Task: estimate the GGA-PBEsol result for BaSrTi2O6 (Cm) (-1.6% biaxial strain in the (010) plane).
Answer: lattice parameter along the a axis 5.504 Å, cell parameter along the b axis 5.633 Å, unit cell dimension c 7.765 Å, calculated density 5.748 g/cm^3, mean nearest-neighbour (NN) spacing 2.068 Å and minimum first-shell distance around Ba 2.714 Å